Relaxed structures from a DFT study of interstitial H in amorphous In-Ga-Sn oxide (In:Ga:Sn = 4:1:1)

They can include metastable forms and reference structures, such as a clean host or a free molecule. Learned potentials proposed many of the starting structures, and made any amorphous part.

A periodic cell (Ga10HIn40O95Sn10, charge +1), relaxed in r2SCAN:
156
Lattice="12.6708 0 0 0 12.6708 0 0 0 12.6708" pbc="T T T"
In 1.763 10.471 0.146
O 2.929 1.569 0.173
O 7.853 6.01 0.207
In 0.449 7.566 0.235
O 7.219 1.233 0.277
In 9.897 2.944 0.349
Ga 3.543 3.303 0.333
In 0.283 4.19 0.333
O 5.247 6.272 0.4
In 9.786 6.924 0.387
H 7.432 2.098 0.668
Sn 6.421 4.576 0.743
O 7.491 10.753 0.659
O 4.82 12.394 0.774
Ga 1.294 1.253 1.047
In 5.304 10.35 1.012
O 5.096 3.107 1.295
O 2.175 4.018 1.322
O 1.218 12.125 1.292
O 10.194 1.167 1.428
O 8.133 3.566 1.408
In 8.565 12.536 1.377
O 2.954 7.146 1.512
O 11.449 3.549 1.576
O 0.284 5.977 1.612
O 6.478 8.303 1.582
O 0.485 9.257 1.588
O 3.314 9.982 1.609
O 10.021 8.15 1.998
In 11.185 10.098 2.056
In 5.386 0.966 2.296
In 5.124 6.968 2.496
Sn 2.146 5.623 2.599
In 7.813 9.693 2.61
O 9.39 11.061 2.663
O 0.814 1.636 2.805
O 6.462 5.116 2.821
O 7.34 0.65 2.892
In 2.218 8.779 2.917
O 6.024 10.78 2.939
Ga 8.208 4.503 3.04
In 11.59 4.857 3.11
In 11.225 1.207 3.248
O 9.592 5.657 3.196
O 4.002 5.326 3.372
In 1.521 12.225 3.423
O 3.736 0.053 3.47
O 12.034 11.896 3.529
O 0.927 4.645 3.871
O 4.338 8.355 3.9
O 1.834 7.063 4.045
Sn 10.046 7.622 4.008
O 5.663 2.185 4.087
Ga 5.024 3.926 4.055
O 8.118 8.327 4.11
O 11.137 9.313 4.05
O 11.762 6.59 4.238
In 4.486 10.658 4.229
Ga 7.713 1.592 4.394
O 11.59 3.011 4.435
O 8.372 3.364 4.435
O 2.198 10.384 4.377
O 9.584 0.95 4.615
In 1.194 2.778 4.707
O 3.329 3.113 4.953
In 11.026 10.961 5.234
O 1.635 0.742 5.271
In 3.931 1.08 5.32
Sn 0.593 6.195 5.469
In 10.042 3.681 5.738
O 5.539 4.551 5.765
In 4.671 7.715 5.839
O 5.959 9.488 5.877
O 9.701 7.533 6.011
O 4.579 11.826 5.984
O 7.566 1.163 6.221
In 7.834 8.534 6.174
O 11.551 0.086 6.35
O 1.562 4.624 6.38
In 1.527 9.88 6.385
O 11.615 5.074 6.534
O 9.257 11.211 6.518
Sn 9.539 0.578 6.616
O 1.029 7.709 6.647
In 3.644 4.399 6.716
O 12.179 10.007 6.663
Ga 0.594 0.418 6.841
O 8.705 4.884 6.845
O 6.517 6.962 6.784
Ga 6.909 5.128 6.885
O 3.427 9.167 6.853
O 4.396 1.684 7.306
O 10.229 2.345 7.304
O 3.839 6.474 7.317
Sn 4.976 10.425 7.402
O 1.046 2.098 7.48
In 10.142 6.274 7.579
O 1.539 11.739 7.653
In 6.266 0.831 7.794
In 0.22 4.013 7.977
O 8.593 8.962 8.073
O 6.659 11.459 8.122
In 2.219 7.484 8.354
In 11.909 9.272 8.546
Sn 8.708 10.939 8.534
O 6.251 4.927 8.629
O 9.036 0.293 8.665
In 2.848 1.873 8.741
O 3.557 3.955 8.765
O 11.474 7.315 8.793
O 5.511 8.934 8.783
O 1.127 5.753 8.923
In 5.382 6.84 8.94
O 1.364 9.337 8.905
O 3.98 11.198 8.982
O 6.892 2.053 9.316
O 11.276 4.135 9.308
In 10.244 2.252 9.359
O 10.534 10.532 9.443
O 9.254 6.207 9.614
Sn 2.019 11.176 9.622
O 1.29 3.161 9.926
In 5.408 3.466 9.918
In 8.31 8.084 9.924
O 1.916 0.518 10.047
O 3.486 6.734 10.101
O 11.649 0.936 10.162
Sn 2.35 4.906 10.252
O 7.86 10.216 10.322
In 5.615 10.359 10.319
O 4.244 1.787 10.371
In 11.572 5.938 10.41
O 6.675 6.98 10.611
Ga 0.58 1.631 10.682
In 7.652 0.904 10.898
In 8.376 4.877 10.914
O 5.922 12.295 10.924
O 9.099 2.677 11.043
O 0.515 11.043 11.043
In 11.189 11.719 11.094
O 3.23 11.208 11.414
O 6.644 3.939 11.529
O 3.779 4.32 11.508
O 0.842 5.541 11.557
O 9.141 12.282 11.635
Sn 4.151 0.307 11.672
O 11.39 7.484 11.828
O 1.941 8.535 11.871
O 8.52 8.399 12.046
O 5.281 8.993 11.964
Ga 8.772 10.348 12.047
O 10.281 4.972 12.072
In 3.699 7.51 12.123
O 0.266 2.115 12.436
Ga 6.741 7.585 12.475
O 10.589 10.417 12.667

A periodic cell (Ga10HIn40O95Sn10, charge +1), relaxed in HSE06:
156
Lattice="12.6708 0 0 0 12.6708 0 0 0 12.6708" pbc="T T T"
O 7.277 1.246 0.244
O 2.973 1.561 0.208
O 7.862 6.042 0.17
In 1.764 10.473 0.151
In 9.888 2.976 0.337
Ga 3.583 3.3 0.344
In 9.785 6.945 0.311
In 0.439 7.566 0.254
In 0.349 4.18 0.357
O 5.263 6.299 0.385
H 7.42 2.117 0.638
Sn 6.447 4.612 0.737
O 7.482 10.775 0.657
O 4.861 12.402 0.779
Ga 1.329 1.237 1.049
In 5.297 10.352 1.012
O 5.149 3.124 1.269
O 2.221 4.016 1.344
O 1.234 12.117 1.31
O 10.182 1.216 1.446
O 8.155 3.609 1.401
In 8.569 12.562 1.366
O 11.436 3.648 1.52
O 3.012 7.135 1.547
O 0.355 5.979 1.616
O 6.47 8.34 1.576
O 0.482 9.253 1.594
O 3.313 9.979 1.608
O 10.139 8.026 1.988
In 11.151 10.03 2.029
In 5.363 0.935 2.339
In 5.155 6.963 2.501
Sn 2.183 5.619 2.617
In 7.768 9.745 2.634
O 9.385 11.049 2.593
O 6.523 5.224 2.75
O 0.812 1.633 2.795
O 7.331 0.66 2.885
In 2.231 8.762 2.906
O 5.986 10.798 2.948
Ga 8.202 4.514 3.053
In 11.614 4.877 3.109
In 11.209 1.194 3.256
O 4.033 5.283 3.375
O 9.617 5.598 3.375
In 1.499 12.211 3.433
O 3.706 0.043 3.494
O 12.031 11.921 3.571
O 0.941 4.639 3.872
O 4.363 8.335 3.911
Sn 10.057 7.606 4.013
O 11.07 9.338 4.038
O 5.607 2.155 4.099
Ga 4.912 3.854 4.147
O 1.865 7.052 4.051
O 8.154 8.363 4.089
O 11.805 6.622 4.222
In 4.456 10.638 4.234
Ga 7.722 1.572 4.398
O 11.577 3.012 4.408
O 8.337 3.344 4.431
O 2.187 10.364 4.367
O 9.584 0.942 4.626
In 1.171 2.758 4.663
O 3.286 3.087 5.021
O 1.611 0.743 5.273
In 11.044 10.962 5.252
In 3.884 1.039 5.358
Sn 0.604 6.212 5.464
In 10.019 3.688 5.714
O 5.499 4.508 5.814
In 4.674 7.73 5.855
O 5.969 9.483 5.892
O 9.688 7.511 6.005
O 4.548 11.788 5.979
O 7.564 1.133 6.218
In 7.828 8.505 6.155
O 11.546 0.08 6.393
O 1.561 4.673 6.39
In 1.541 9.88 6.389
O 11.605 5.068 6.514
O 9.273 11.221 6.517
Sn 9.538 0.577 6.623
O 1.048 7.708 6.649
O 12.196 9.979 6.645
O 6.505 6.943 6.738
In 3.611 4.443 6.758
O 8.684 4.872 6.841
O 3.433 9.181 6.842
Ga 0.591 0.427 6.859
Ga 6.888 5.12 6.902
O 4.381 1.607 7.331
O 10.188 2.354 7.295
O 3.836 6.504 7.342
Sn 4.979 10.42 7.405
O 1.046 2.111 7.483
In 10.133 6.252 7.569
O 1.526 11.727 7.652
In 6.275 0.83 7.796
In 0.225 4.028 7.958
O 8.564 8.972 8.052
O 6.649 11.463 8.114
In 2.201 7.482 8.372
In 11.909 9.248 8.522
Sn 8.707 10.935 8.514
O 6.218 4.942 8.642
O 9.027 0.28 8.657
In 2.848 1.878 8.754
O 3.556 3.944 8.776
O 11.463 7.298 8.78
O 5.514 8.932 8.775
O 1.138 5.745 8.932
O 1.355 9.334 8.918
In 5.356 6.847 8.965
O 3.969 11.152 8.996
O 6.87 2.04 9.327
In 10.265 2.265 9.348
O 11.287 4.143 9.281
O 10.543 10.522 9.405
O 9.208 6.223 9.575
Sn 2.013 11.182 9.623
O 1.291 3.162 9.922
In 5.408 3.461 9.938
In 8.287 8.097 9.9
O 1.886 0.52 10.006
O 3.469 6.731 10.123
O 11.635 0.948 10.192
Sn 2.346 4.896 10.262
O 7.866 10.225 10.301
In 5.627 10.358 10.307
O 4.234 1.786 10.394
In 11.589 5.926 10.399
O 6.653 7.034 10.604
Ga 0.578 1.635 10.681
In 7.674 0.894 10.88
In 8.38 4.888 10.891
O 5.927 12.29 10.918
O 9.116 2.683 11.021
O 0.518 11.049 11.042
In 11.188 11.693 11.063
O 3.202 11.256 11.426
O 6.653 3.98 11.519
O 3.768 4.309 11.508
O 0.835 5.508 11.552
O 9.154 12.273 11.617
Sn 4.18 0.308 11.687
O 11.424 7.471 11.805
O 1.947 8.523 11.923
O 10.249 4.998 12.01
O 8.518 8.421 12.023
O 5.264 9.023 11.959
Ga 8.761 10.364 12.045
In 3.709 7.519 12.139
O 0.321 2.118 12.443
Ga 6.74 7.608 12.471
O 10.585 10.404 12.648

A periodic cell (Ga10HIn40O95Sn10, charge +1), relaxed in r2SCAN:
156
Lattice="12.6708 0 0 0 12.6708 0 0 0 12.6708" pbc="T T T"
O 7.929 6.024 0.147
O 10.579 10.452 0.056
O 7.756 1.331 0.174
O 2.942 1.56 0.215
In 0.519 7.554 0.232
In 1.779 10.489 0.165
Ga 3.521 3.321 0.325
In 0.038 4.196 0.255
In 9.87 6.993 0.297
In 9.697 2.651 0.437
O 5.271 6.277 0.38
H 7.074 1.884 0.567
Sn 6.475 4.595 0.729
O 7.532 10.761 0.683
O 4.993 12.478 0.734
In 5.327 10.388 1.016
Ga 1.276 1.293 1.065
O 5.147 3.06 1.19
O 2.066 3.981 1.232
O 1.235 12.151 1.295
O 10.257 0.949 1.482
O 8.162 3.661 1.481
O 2.887 7.117 1.452
O 11.268 3.487 1.573
O 0.197 5.935 1.579
O 6.473 8.283 1.568
O 0.505 9.246 1.597
O 3.342 10.006 1.637
In 8.543 12.444 1.556
O 9.978 8.071 2.028
In 11.177 10.054 2.079
In 5.226 1.011 2.363
Sn 2.078 5.566 2.525
In 5.107 6.926 2.476
In 7.805 9.578 2.622
O 7.236 0.758 2.822
O 0.789 1.629 2.832
O 6.456 5.187 2.786
O 9.356 10.957 2.807
In 2.232 8.75 2.909
O 6.047 10.756 2.953
Ga 8.156 4.533 3.12
In 11.558 4.81 3.099
O 3.957 5.22 3.221
In 11.231 1.179 3.298
In 1.489 12.2 3.422
O 3.682 0.043 3.487
O 12.021 11.854 3.531
O 9.59 5.544 3.563
O 0.894 4.609 3.85
O 4.344 8.308 3.881
O 1.866 7.008 4.004
O 5.566 2.185 4.132
Ga 4.895 3.903 4.106
O 11.813 6.612 4.145
Sn 10.056 7.582 4.062
O 8.1 8.229 4.14
O 11.151 9.272 4.065
In 4.488 10.635 4.224
Ga 7.642 1.587 4.391
O 2.208 10.366 4.364
O 11.555 2.985 4.459
O 8.248 3.348 4.493
O 9.506 0.912 4.568
In 1.139 2.769 4.745
O 3.268 3.111 5.013
In 10.97 10.949 5.211
O 1.599 0.717 5.281
In 3.848 1.056 5.369
Sn 0.583 6.221 5.429
In 9.98 3.749 5.693
O 5.467 4.637 5.739
In 4.666 7.723 5.84
O 5.95 9.498 5.864
O 4.559 11.823 5.973
O 9.743 7.58 6.069
O 7.503 1.117 6.2
In 7.832 8.534 6.186
O 11.508 0.124 6.302
O 1.545 4.68 6.379
In 1.525 9.91 6.376
O 11.591 5.103 6.484
O 9.239 11.218 6.521
Sn 9.49 0.593 6.584
O 1.018 7.736 6.614
O 12.182 10.074 6.643
In 3.61 4.438 6.756
O 8.656 4.916 6.848
O 6.494 6.988 6.805
O 3.42 9.191 6.831
Ga 0.541 0.426 6.853
Ga 6.863 5.151 6.88
O 4.36 1.682 7.325
O 10.153 2.374 7.252
O 3.803 6.51 7.324
O 1.016 2.13 7.448
Sn 4.967 10.434 7.399
In 10.123 6.251 7.609
O 1.519 11.775 7.671
In 6.229 0.841 7.803
In 0.205 4.058 7.944
O 8.564 8.982 8.079
O 6.64 11.472 8.123
In 2.181 7.502 8.348
In 11.889 9.288 8.496
Sn 8.7 10.95 8.542
O 6.155 4.94 8.592
O 9.005 0.311 8.651
In 2.823 1.902 8.755
O 3.519 3.968 8.782
O 11.474 7.337 8.756
O 5.474 8.961 8.782
In 5.348 6.867 8.941
O 1.347 9.363 8.887
O 1.094 5.776 8.95
O 3.969 11.226 8.979
O 11.241 4.218 9.23
O 6.889 2.084 9.295
In 10.316 2.282 9.299
O 10.534 10.532 9.429
O 9.226 6.229 9.627
Sn 2.02 11.193 9.627
O 1.251 3.18 9.933
In 8.269 8.088 9.916
In 5.427 3.502 9.952
O 1.934 0.536 10.069
O 11.68 0.922 10.092
O 3.458 6.747 10.099
Sn 2.338 4.916 10.274
O 7.829 10.224 10.315
In 5.606 10.391 10.319
O 4.238 1.833 10.384
In 11.663 6.018 10.378
O 6.608 7.053 10.613
Ga 0.576 1.63 10.692
In 7.736 0.866 10.768
O 5.94 12.348 10.891
O 9.218 2.706 11.005
In 8.557 4.818 10.972
O 0.539 11.067 11.062
In 11.217 11.703 11.086
O 3.258 11.238 11.437
O 6.736 3.944 11.522
O 3.8 4.339 11.504
O 9.194 12.232 11.491
O 0.86 5.559 11.58
Sn 4.163 0.342 11.667
O 11.479 7.612 11.778
O 1.979 8.581 11.862
O 10.489 5.056 12.043
O 8.539 8.434 12.029
O 5.288 9.048 11.98
Ga 8.782 10.383 12.029
In 3.73 7.538 12.1
O 0.229 2.103 12.438
Ga 6.769 7.587 12.466

A periodic cell (Ga10HIn40O95Sn10, charge +1), relaxed in r2SCAN:
156
Lattice="12.6708 0 0 0 12.6708 0 0 0 12.6708" pbc="T T T"
O 7.924 5.97 0.136
In 1.787 10.485 0.142
O 2.908 1.574 0.162
In 12.598 4.2 0.209
O 7.713 1.307 0.334
Ga 3.451 3.341 0.309
In 0.665 7.499 0.3
O 5.244 6.242 0.402
In 9.832 6.965 0.356
In 9.523 2.477 0.55
O 7.551 10.699 0.65
Sn 6.454 4.519 0.723
O 4.943 12.464 0.74
Ga 1.251 1.301 1.038
In 5.342 10.388 0.991
O 5.047 3.105 1.224
O 1.979 3.98 1.195
O 1.264 12.155 1.274
O 2.713 7.089 1.351
O 10.299 0.835 1.54
O 11.116 3.531 1.491
O 8.126 3.698 1.536
O 6.542 8.192 1.544
O 0.104 5.901 1.573
O 0.521 9.251 1.589
O 3.356 9.951 1.581
In 8.475 12.432 1.577
O 9.935 8.09 2.036
In 11.219 10.059 2.068
In 5.339 1.102 2.262
Sn 2.027 5.544 2.511
In 5.158 6.901 2.484
In 7.871 9.501 2.559
O 9.393 10.923 2.732
O 0.788 1.627 2.815
O 6.398 5.126 2.858
In 2.268 8.749 2.911
O 6.082 10.618 2.915
O 7.193 0.551 3
In 11.516 4.76 3.087
Ga 8.13 4.535 3.168
O 3.911 5.246 3.171
In 11.251 1.116 3.341
O 3.767 0.071 3.447
In 1.561 12.218 3.394
O 9.563 5.56 3.549
O 12.081 11.806 3.518
O 0.867 4.593 3.846
O 4.341 8.264 3.851
Ga 4.945 3.967 4.032
O 1.827 7.006 3.976
O 5.609 2.244 4.082
O 11.79 6.568 4.143
Sn 10.057 7.567 4.083
O 8.102 8.21 4.148
O 11.153 9.251 4.052
In 4.548 10.688 4.2
O 2.271 10.377 4.339
Ga 7.644 1.558 4.434
O 11.555 2.963 4.444
O 8.288 3.308 4.492
O 9.517 0.869 4.588
In 1.169 2.759 4.731
O 3.292 3.128 4.986
In 10.969 10.944 5.178
O 1.651 0.718 5.253
In 3.942 1.094 5.321
Sn 0.569 6.209 5.423
In 9.993 3.718 5.705
O 5.457 4.697 5.691
In 4.673 7.717 5.821
O 5.939 9.5 5.843
O 4.557 11.83 5.965
O 9.756 7.586 6.091
O 11.545 0.13 6.246
In 7.833 8.549 6.179
O 7.531 1.14 6.252
In 1.557 9.926 6.338
O 1.535 4.678 6.382
O 11.576 5.098 6.493
O 9.263 11.199 6.515
Sn 9.526 0.577 6.598
O 0.98 7.737 6.611
O 12.217 10.094 6.582
In 3.616 4.429 6.726
Ga 0.575 0.42 6.811
O 8.639 4.897 6.809
O 6.498 6.998 6.817
O 3.419 9.171 6.834
Ga 6.853 5.154 6.854
O 4.42 1.694 7.313
O 10.202 2.363 7.266
O 3.79 6.504 7.298
O 1.039 2.123 7.418
Sn 4.969 10.438 7.384
In 10.089 6.221 7.614
O 1.54 11.771 7.643
In 6.285 0.85 7.877
In 0.181 4.023 7.934
O 8.541 8.991 8.067
O 6.645 11.464 8.122
In 2.187 7.517 8.319
In 11.893 9.291 8.405
O 6.107 4.91 8.545
Sn 8.7 10.952 8.546
O 9.046 0.3 8.626
In 2.841 1.891 8.714
O 3.488 3.967 8.759
O 11.358 7.394 8.815
O 5.469 8.951 8.768
O 1.037 5.806 8.949
In 5.332 6.851 8.91
O 1.334 9.367 8.865
O 3.968 11.219 8.965
O 11.21 4.223 9.22
In 10.245 2.269 9.324
O 6.949 2.059 9.394
O 10.549 10.512 9.386
O 9.114 6.187 9.558
Sn 2.017 11.197 9.607
O 1.212 3.21 9.914
In 5.429 3.489 9.941
In 8.221 8.06 9.876
O 1.918 0.55 10.029
O 11.675 0.936 10.054
O 3.44 6.743 10.07
Sn 2.317 4.927 10.246
O 4.245 1.816 10.347
In 11.738 6.039 10.306
O 7.822 10.194 10.305
In 5.6 10.378 10.306
O 6.558 7.037 10.607
Ga 0.565 1.645 10.665
O 5.919 12.324 10.903
In 7.673 0.891 11
In 8.586 4.807 10.988
O 0.535 11.073 11.04
In 11.223 11.717 11.012
O 9.262 2.756 11.086
O 3.244 11.244 11.41
O 6.72 3.957 11.502
O 3.761 4.34 11.484
O 9.223 12.178 11.458
O 0.824 5.614 11.578
Sn 4.148 0.344 11.663
O 1.987 8.593 11.801
O 10.585 5.283 11.949
O 11.522 7.841 11.906
O 8.563 8.374 11.987
H 11.29 8.822 11.971
O 5.299 9.036 11.978
Ga 8.796 10.349 11.991
In 3.743 7.545 12.071
O 0.205 2.112 12.412
Ga 6.768 7.534 12.446
O 10.661 10.258 12.579

A periodic cell (Ga10HIn40O95Sn10, charge +1), relaxed in HSE06:
156
Lattice="12.6708 0 0 0 12.6708 0 0 0 12.6708" pbc="T T T"
O 7.901 5.995 0.135
In 1.785 10.483 0.146
O 2.945 1.565 0.189
In 0.046 4.174 0.249
O 7.76 1.327 0.276
Ga 3.481 3.333 0.316
In 9.816 6.983 0.323
In 0.665 7.505 0.327
O 5.239 6.255 0.422
In 9.533 2.526 0.513
O 7.529 10.715 0.633
Sn 6.462 4.538 0.716
O 4.966 12.48 0.752
Ga 1.288 1.263 1.037
In 5.329 10.403 0.996
O 5.078 3.113 1.217
O 2.033 3.991 1.227
O 1.275 12.132 1.302
O 11.121 3.628 1.413
O 2.724 7.095 1.368
O 8.134 3.723 1.51
In 8.484 12.464 1.519
O 10.279 0.912 1.559
O 0.156 5.897 1.583
O 6.54 8.214 1.552
O 0.515 9.251 1.604
O 3.352 9.953 1.582
O 9.994 8.043 2.026
In 11.189 10 2.053
In 5.333 1.097 2.289
Sn 2.053 5.561 2.534
In 5.186 6.899 2.5
In 7.837 9.554 2.571
O 9.389 10.93 2.63
O 0.801 1.617 2.799
O 6.412 5.128 2.858
In 2.282 8.75 2.91
O 6.049 10.634 2.924
O 7.216 0.582 2.964
In 11.518 4.777 3.069
Ga 8.14 4.524 3.157
O 3.925 5.252 3.2
In 11.24 1.099 3.348
In 1.55 12.209 3.416
O 3.755 0.07 3.471
O 9.568 5.555 3.547
O 12.085 11.829 3.573
O 0.869 4.602 3.845
O 4.348 8.242 3.864
O 1.817 7.018 3.976
O 5.582 2.232 4.083
Ga 4.937 3.957 4.058
Sn 10.047 7.562 4.077
O 8.12 8.256 4.132
O 11.08 9.278 4.053
O 11.784 6.571 4.151
In 4.532 10.694 4.218
O 2.268 10.369 4.346
Ga 7.694 1.526 4.427
O 11.549 2.964 4.405
O 8.326 3.275 4.455
O 9.543 0.838 4.618
In 1.179 2.749 4.656
O 3.276 3.124 5.01
In 11.004 10.943 5.221
O 1.637 0.74 5.259
In 3.933 1.093 5.336
Sn 0.564 6.214 5.418
In 10 3.7 5.701
O 5.447 4.654 5.726
In 4.666 7.732 5.837
O 5.935 9.496 5.857
O 4.546 11.819 5.973
O 9.718 7.539 6.075
O 7.547 1.121 6.244
In 7.818 8.518 6.168
O 11.55 0.106 6.323
O 1.536 4.714 6.386
In 1.56 9.917 6.351
O 11.571 5.084 6.487
O 9.28 11.201 6.52
Sn 9.535 0.564 6.624
O 0.998 7.719 6.614
O 12.225 10.029 6.588
In 3.598 4.451 6.733
Ga 0.588 0.436 6.832
O 8.627 4.869 6.785
O 6.482 6.981 6.788
O 3.42 9.181 6.833
Ga 6.845 5.146 6.874
O 4.417 1.646 7.328
O 10.18 2.356 7.275
O 3.791 6.52 7.314
Sn 4.966 10.435 7.392
O 1.045 2.126 7.459
In 10.075 6.195 7.606
O 1.526 11.749 7.64
In 6.296 0.843 7.855
In 0.202 4.036 7.922
O 8.512 8.995 8.047
O 6.633 11.464 8.116
In 2.181 7.51 8.327
In 11.898 9.259 8.421
Sn 8.696 10.939 8.529
O 9.029 0.276 8.631
O 6.085 4.917 8.561
In 2.853 1.896 8.725
O 3.484 3.961 8.755
O 11.329 7.37 8.83
O 5.471 8.944 8.762
In 5.316 6.848 8.928
O 1.33 9.354 8.883
O 1.05 5.806 8.964
O 3.956 11.171 8.984
O 11.233 4.236 9.195
In 10.274 2.305 9.328
O 6.919 2.028 9.396
O 10.552 10.503 9.356
O 8.993 6.182 9.463
Sn 2.01 11.201 9.607
O 1.215 3.219 9.929
In 5.434 3.474 9.947
In 8.192 8.063 9.855
O 1.896 0.552 9.988
O 11.653 0.956 10.096
O 3.432 6.739 10.091
Sn 2.324 4.919 10.25
In 11.763 6.023 10.309
O 7.826 10.193 10.287
In 5.611 10.363 10.301
O 4.238 1.813 10.371
O 6.525 7.086 10.617
Ga 0.568 1.646 10.659
O 5.919 12.302 10.913
In 7.686 0.861 10.967
In 8.564 4.843 10.958
O 0.531 11.081 11.031
In 11.214 11.695 10.984
O 9.261 2.799 11.052
O 3.209 11.289 11.422
O 6.71 4.003 11.489
O 3.752 4.327 11.484
O 9.227 12.161 11.451
O 0.821 5.589 11.582
Sn 4.172 0.34 11.676
O 1.987 8.588 11.838
O 10.501 5.355 11.866
O 11.549 7.845 11.92
O 8.551 8.379 11.965
H 11.312 8.82 11.977
O 5.273 9.062 11.987
Ga 8.788 10.342 11.989
In 3.744 7.554 12.086
O 0.265 2.103 12.42
Ga 6.762 7.549 12.456
O 10.656 10.246 12.559

A periodic cell (Ga10HIn40O95Sn10, charge +1), relaxed in r2SCAN:
156
Lattice="12.6708 0 0 0 12.6708 0 0 0 12.6708" pbc="T T T"
O 10.568 10.437 0.02
O 7.68 1.427 0.144
O 2.967 1.567 0.214
O 7.878 6.082 0.152
In 0.462 7.552 0.233
In 1.762 10.475 0.159
In 0.217 4.167 0.324
In 9.815 6.966 0.284
In 9.734 2.851 0.358
Ga 3.595 3.312 0.351
O 5.274 6.332 0.376
H 6.964 1.916 0.567
Sn 6.487 4.634 0.734
O 7.484 10.799 0.665
O 4.958 12.429 0.728
In 5.281 10.344 0.987
Ga 1.32 1.264 1.066
O 5.202 3.133 1.207
O 2.158 3.981 1.294
O 1.221 12.131 1.296
O 10.286 1.105 1.392
In 8.623 12.536 1.353
O 11.324 3.602 1.535
O 8.197 3.732 1.479
O 2.96 7.122 1.513
O 0.296 5.956 1.6
O 6.425 8.401 1.584
O 0.483 9.247 1.59
O 3.31 9.997 1.643
O 10.118 8.013 2.002
In 11.152 10.048 2.052
In 5.354 0.634 2.515
In 5.126 6.954 2.485
Sn 2.152 5.574 2.579
In 7.731 9.772 2.656
O 9.365 11.047 2.678
O 7.379 0.753 2.796
O 0.793 1.633 2.814
O 6.511 5.293 2.76
In 2.194 8.738 2.906
O 5.941 10.95 2.953
Ga 8.171 4.581 3.12
In 11.585 4.883 3.089
In 11.214 1.218 3.243
O 4.016 5.219 3.302
In 1.445 12.184 3.432
O 11.991 11.898 3.539
O 3.616 12.64 3.528
O 9.613 5.567 3.606
O 0.911 4.628 3.858
O 4.346 8.347 3.884
Sn 10.065 7.617 4.035
O 5.573 2.071 4.127
Ga 4.886 3.796 4.106
O 1.917 7.01 4.057
O 8.132 8.359 4.089
O 11.111 9.332 4.052
O 11.847 6.672 4.153
In 4.407 10.582 4.258
Ga 7.684 1.603 4.375
O 11.56 3.019 4.419
O 2.14 10.335 4.378
O 8.228 3.381 4.486
O 9.551 0.974 4.587
In 1.126 2.763 4.708
O 3.261 3.072 4.988
In 10.995 10.973 5.242
O 1.567 0.721 5.285
In 3.806 1.023 5.383
Sn 0.595 6.209 5.444
In 9.986 3.757 5.667
O 5.491 4.507 5.756
In 4.648 7.707 5.831
O 5.945 9.492 5.847
O 9.714 7.573 6.03
O 4.552 11.808 5.982
O 7.522 1.124 6.188
In 7.819 8.525 6.155
O 11.511 0.107 6.363
O 1.56 4.652 6.377
In 1.504 9.881 6.404
O 11.608 5.111 6.473
O 9.232 11.246 6.506
Sn 9.502 0.616 6.592
O 1.029 7.718 6.634
In 3.622 4.409 6.746
O 6.49 6.953 6.725
O 12.158 10.03 6.67
O 8.675 4.91 6.849
O 3.423 9.186 6.819
Ga 0.548 0.425 6.874
Ga 6.875 5.119 6.86
O 10.179 2.393 7.245
O 4.337 1.673 7.322
O 3.814 6.488 7.32
Sn 4.974 10.42 7.396
O 1.018 2.115 7.482
In 10.137 6.273 7.579
O 1.519 11.757 7.672
In 6.222 0.847 7.768
In 0.211 4.048 7.939
O 8.557 8.995 8.049
O 6.636 11.479 8.108
In 2.184 7.479 8.361
In 11.887 9.283 8.549
Sn 8.693 10.963 8.515
O 6.197 4.947 8.597
O 9.006 0.322 8.663
In 2.819 1.898 8.771
O 3.53 3.967 8.783
O 11.496 7.32 8.759
O 5.513 8.948 8.766
O 1.105 5.754 8.944
In 5.352 6.856 8.935
O 1.354 9.349 8.894
O 3.967 11.194 8.983
O 11.252 4.206 9.223
O 6.857 2.09 9.265
In 10.306 2.29 9.294
O 10.514 10.545 9.436
O 9.222 6.267 9.576
Sn 2.016 11.184 9.633
O 1.258 3.169 9.94
In 5.409 3.503 9.94
In 8.258 8.117 9.895
O 1.923 0.523 10.073
O 11.662 0.936 10.129
O 3.458 6.744 10.094
Sn 2.334 4.904 10.275
O 7.832 10.25 10.301
In 5.607 10.401 10.305
O 4.226 1.836 10.394
In 11.611 5.968 10.386
O 6.631 7.036 10.596
Ga 0.575 1.627 10.701
In 7.714 0.908 10.766
O 9.153 2.725 10.943
In 8.442 4.877 10.871
O 5.93 12.357 10.883
O 0.515 11.042 11.05
In 11.193 11.72 11.091
O 3.243 11.233 11.44
O 6.693 3.991 11.506
O 3.781 4.352 11.52
O 0.833 5.538 11.574
O 9.16 12.272 11.58
Sn 4.159 0.34 11.673
O 11.438 7.558 11.768
O 1.958 8.545 11.888
O 5.27 9.03 11.937
O 10.318 5.025 12.002
O 8.513 8.452 12.023
Ga 8.752 10.378 12.032
In 3.71 7.507 12.11
O 0.275 2.097 12.453
Ga 6.738 7.63 12.464
